Calculated properties

Ru self-diffusion along the Σ7 (0001) twist grain boundary in hcp Ru was studied in RPBE (remark: the same calculation in r2SCAN missed its lab check), where its vacancy formation energy of Ru equals 1.77 eV and its formation energy E_f of the Ru self-interstitial defect equals 4.40 eV.
An In atom (with a share of the trapped electrons; neighbours O at 2.14, 2.20, 2.30 and 2.36 Å; nearest metal In at 2.93 Å; 2.85 Å from the defect) at interstitial H (charge -1; as a hydroxyl; nearest metals Ga at 2.5 Å, In at 2.7 Å, In at 2.9 Å, In at 2.9 Å and Zn at 3.0 Å) in a-InGaZnO4 was studied in LAK on r2SCAN geometries (remark: such values missed their lab check, which had only other elements; a learned potential made the glass; it may ionize in a larger cell; metals trap two of the electrons, and in HSE06 such forms are almost never as stable as charge +1; includes a lasting rearrangement of the glass), where its nuclear quadrupole interaction constant C_Q(¹¹⁵In) equals 159 MHz and its asymmetry η_Q of the quadrupole coupling tensor equals 0.68.
Within r2SCAN meta-GGA, an O vacancy in amorphous In-Ga oxide (In:Ga = 1:5) (180-atom sample no. 2, Fermi level at the conduction band minimum, against ½O2) (remark: a learned potential made the glass; not checked against measurements) is found to have a site-minimum formation energy, charge +2 of 2.66 eV and a site-minimum formation energy, charge 0 of 3.07 eV.
the gas-phase dissociative electron attachment e⁻ + SiH3(nPr) → SiH3 + nPr⁻ was studied in ωB97M-V//ωB97X-D3(BJ) (remark: not checked against measurements), where its thermodynamic threshold energy at 0 K equals 3.71 eV.
Within optB88-vdW//rev-vdW-DF2, the elementary step SiC* -> C* + Si* on the Mo(110) surface (remark: the same calculation in rev-vdW-DF2 missed its lab check) is found to have an activation energy (E_a) relative to the adsorbed reactant state of 0.31 eV.
polar orthorhombic HfO2 (space group Pca2_1) with 3.12% of the cations replaced by Nb and 1.56% of the anions replaced by N (relaxed lattice parameters and positions (zero stress), one Hf31NbO63N SQS, no configurational averaging) was studied in DFT-LDA (remark: not checked against measurements), where its theoretical band gap (counting any defect levels) equals 3.21 eV.
Within rev-vdW-DF2, the reaction Mo(NH2)F* → Mo(HF)(NH)* on Mo/N-terminated β-Mo2N(001) is found to have a transition-state N–H bond length for the bond being broken of 2.68 Å, a F–H distance in the transition state, forming bond of 0.95 Å, a magnitude of the imaginary frequency at the transition state in the rigid-slab approximation of 187 cm⁻¹, a net adsorbate charge at the transition state from Bader analysis of -0.24 e and a ZPE(TS) − ZPE(reactant state) of -0.12 eV.
Ru2Al3 in I4/mmm (Al excess of 0.2 at.%) was studied in RPBE + transition-state theory with r2SCAN vibrations (remark: the same calculation in r2SCAN missed its lab check on diffusion in compounds; a lower path may exist; uses lower magnetic states in which it wasn't relaxed), where its local Arrhenius slope −k_B ∂ln D/∂(1/T) at 300 °C for net-transport, non-tracer D of whole formula units along c equals 4.55 eV, its log10 of the mass-transport (not tracer) diffusion coefficient of whole formula units in cm²/s at 100 °C along the c axis equals -60.9, its log10 of the mass-transport (not tracer) diffusion coefficient of whole formula units in cm²/s at 300 °C along the c axis equals -39.4 and its log10 of the mass-transport (not tracer) diffusion coefficient of whole formula units in cm²/s at 400 °C along the c axis equals -33.5.
An In atom (bonded to 6 O at 2.07 to 2.50 Å) in amorphous In-Ga-Zn oxide (In:Ga:Zn = 5:1:3) (defect-free, quenched sample 4) was studied in LAK on r2SCAN geometries (remark: such values missed their lab check, which had only other elements; a learned potential made the glass), where its nuclear quadrupole interaction constant C_Q(¹¹⁵In) equals -264 MHz.
Within HSE06 hybrid DFT, P on O's site in wurtzite ZnO in P63mc (charge 0, spin 1/2, about C1 symmetry, nucleus: O with 4 Zn at 1.97 to 1.98 Å, 3.22 Å from the atom with the most spin) is found to have a Fermi contact hyperfine coupling a_iso of ¹⁷O of -25.0 MHz, an electron–nuclear dipolar coupling constant T for ¹⁷O (A∥ = A_iso + 2T) of -9.79 MHz, a ¹⁷O C_Q of -0.75 MHz, an asymmetry of the EFG tensor of 0.31, an integrated spin magnetization in the atom's Voronoi volume of 0.061 electrons and a PAW-sphere s spin population of the atom of 0.003 electrons.
A substitutional tungsten impurity at the carbon site (W_C) in 3C-silicon carbide (q = +4, W relaxed off-site to a vacancy–interstitial-like geometry, no electron–phonon scattering, defect density 1e20 cm⁻³) was studied in r2SCAN + T-matrix and Boltzmann transport (remark: this method missed its lab check on dopants that give free carriers; the defect's scattering is probably a little low; may not be converged in the phonon mesh), where its relative decrease in lattice thermal conductivity κ_L at 300 K equals 79 % and its increase in thermal resistivity at 300 K equals 7.6 m K/kW.
A surface Rh atom (bonded to 9 Rh, and to 2 C of the adsorbate; 0.2 Å above the adsorbate-free surface's top heavy atom; one of 2 alike) beside intact adsorbed MgCp2 on pristine Rh(111) (coverage = 1.01/nm2) was studied in r2SCAN on r2SCAN+rVV10 geometries (remark: partly dissociated, with a bond stretched by over 18%; at best metastable, as a reacted form is lower), where its ground-state Bader charge of Rh equals 0.05 e and its Bader charge on Rh in the core-hole state, including the charge of the hole equals -0.06 e.
gaseous VO2Cl (name: chlorodioxovanadium) was studied in ωB97X-D3(BJ), where its energy of zero-point vibrations equals 0.212 eV.
Within r2SCAN meta-GGA, an O atom (neighbours Ga at 1.83 Å (which has 4 O), Ga at 1.87 Å (4 O), Ga at 1.90 Å (4 O); 2.7 Å from the defect) at interstitial H (charge 0; as a hydroxyl; nearest metals Ga at 2.1 Å, Ga at 2.5 Å, Ga at 2.6 Å, Ga at 3.0 Å and Ga at 3.0 Å) in a-Ga2O3 (remark: a learned potential made the glass; it may ionize in a larger cell; this form is never the stable one in HSE06) is found to have an integrated s spin density within the atom's PAW sphere of 0.011 electrons and an atomic p spin population (PAW sphere) of 0.045 electrons.
The reaction O-SiH(NMe2)2* + N2O → O-Si(NMe2)2(OH)* + N2 (oxidant's insertion; following O-H* + SiH(NMe2)3 → O-SiH(NMe2)2* + HNMe2; the grafted Si is bonded to one O of the surface) on α-cristobalite SiO2(101) with single silanols (one OH per surface Si) at 4.9 per nm² (1.63 nm² supercell) was studied in transition-state theory on HSE06-D3(BJ)//r2SCAN+rVV10 (remark: not checked against measurements), where its lg(r/s⁻¹) per free surface site, gas → TS, 1 Torr, 100 °C equals -22.3, its lg(r/s⁻¹) per free surface site, gas → TS, 1 Torr, 200 °C equals -16.9, its lg(r/s⁻¹) per free surface site, gas → TS, 1 Torr, 300 °C equals -13.3, its lg(r/s⁻¹) per free surface site, gas → TS, 1 Torr, 400 °C equals -10.8, its log10 of the rate coefficient in s⁻¹ for crossing the barrier out of the adsorbed state at 100 °C equals -16.5 and its log10 of the rate coefficient in s⁻¹ for crossing the barrier out of the adsorbed state at 200 °C equals -10.3.
Within r2SCAN + Boltzmann transport with a constant relaxation time, B2 MgAu in Pm-3m (r2SCAN structure) (remark: this method missed its lab check on Hall coefficients for a constant mean free path) is found to have a low-field Hall coefficient R_0 at T = 295 K of -0.591 ×10⁻¹⁰ m³/C.
Within DFT (PBEsol), interstitial B at the Σ9 (114)[1-10] symmetric tilt grain boundary in bcc W (one B atom per 0.21 nm² of boundary, pulled along its normal at 0 K with the lateral lattice held, 34-site bicrystal 4.5 Å across at its narrowest with boundaries 13 Å apart) (remark: not checked against measurements) is found to have a change in ideal tensile strength relative to the clean grain boundary of 31.8 %.
polar o-HfO2 with 6.25% of the cations replaced by Gd and 1.56% of the O sites left vacant as compensation ((001)-oriented film, ε = -2% (biaxial), one Hf30Gd2O63 special quasirandom structure, monodomain, x1 along the long cell axis, x3 along P referenced to fluorite) was studied in DFT (PBEsol) (remark: not checked against measurements), where its piezoelectric coefficient e33 equals -0.84 C/m², its piezoelectric coefficient e31 equals -0.71 C/m², its piezoelectric coefficient e32 equals -1.44 C/m², its piezoelectric coefficient e15 equals 0.01 C/m² and its piezoelectric coefficient e24 equals 0.79 C/m².
The Frank partial bounding an intrinsic stacking fault in aluminum arsenide (AlAs) in F-43m (partial with b = 1/3⟨111⟩ bounding a (111) stacking fault, ξ ∥ ⟨110⟩, lowest-energy core of those found, dipole supercell with cores 17 Å apart) was studied in r2SCAN meta-GGA (remark: not checked against measurements), where its smallest bond angle in the aluminum-core dislocation structure equals 89 deg, its max. bond angle, Al dislocation core equals 144 deg, its minimum relative change in atomic Voronoi volume at the Al core, relative to bulk equals -7.0 % and its max. ΔV/V_bulk of the atomic Voronoi cells at the Al core equals 18.5 %.
an interstitially incorporated H2 molecule in amorphous indium-zinc oxide (In:Zn molar ratio of 1:3) (sites beside voids, averaged) was studied in r2SCAN + transition-state theory (remark: a learned potential made the glass; not checked against measurements), where its lg of the lowest-barrier H2 hop rate in s⁻¹ at 100 °C and charge 0 equals 0.4, its lg of the lowest-barrier H2 hop rate in s⁻¹ at 250 °C and charge 0 equals 3.9 and its lg of the lowest-barrier H2 hop rate in s⁻¹ at 400 °C and charge 0 equals 5.9.
Within PBE0-D3(BJ)//ωB97X-D3(BJ), electron-impact ion-pair formation from gas-phase WHF4 giving WF4⁺ and H⁻ (remark: not checked against measurements) is found to have a thermodynamic threshold energy at 0 K of 10.59 eV.
Within RPBE//rev-vdW-DF2, adsorbed NO on the Co/Si-terminated (100) surface of CoSi (supercell area of 1.17 nm²) (remark: not checked against measurements; lies above a mixture of thinner and denser layers in rev-vdW-DF2) is found to have a ΔE_ads per adsorbate (mean, 11.1 nm^-2, negative = exothermic) of -0.96 eV and a ΔE_ads per adsorbate (mean, 11.9 nm^-2, negative = exothermic) of -0.85 eV.
Within ωB97M-V//ωB97X-D3(BJ), the gas-phase dissociation GeOF⁺ → GeO + F⁺ (remark: not checked against measurements) is found to have an energy of dissociation at 0 K of 9.66 eV.
Si–Ge bond cleavage in Si(GeH3)2(OH)-GeH3 (a cluster model of SiGe) by OH⁻ in aqueous solution (associative attack at 1 molar etchant, with 3 more water molecules included explicitly) was studied in LC-ωPBE-D3(BJ)/SMD//B3LYP-D4 (remark: this method missed its lab check), where its Gibbs free energy of the product complex relative to the separated reactants at 25 °C equals -70.9 kJ mol⁻¹.